DFT results

Formula  Symmetry  Functional  Result
Ga3In3NAs5  Pm  PBEsol  smallest first-neighbour distance of nitrogen 1.958 Å; first-shell N bond distance (max.) 2.303 Å
Ni6SiGe2  P-6  PET-OMat-S (machine-learned potential)  softest optical mode frequency at q = 0 (negative if unstable) 88.97 1/cm